DFT results

Compound  Space group  Method  Electronic density of states near the Fermi level (within about 0.4 eV) [states/eV per atom]
Hf3Zr2CN4  I4mm  SOGGA11  0.268